Calculated properties

r2SCAN+rVV10 predicts that ML MoSe2 atop polar ML CuBiP2Se6 (2×2/1×1 interface, polar sheet strained to commensurability, its P toward MoSe2, Cu-side contact) (remark: not checked against measurements) has a MoSe2 VBM vs. vacuum below the polar layer of -5.847 eV, a conduction band offset of MoSe2 relative to the polar layer of 0.041 eV and a conduction band minimum of MoSe2 relative to the vacuum level below the polar layer of -4.265 eV.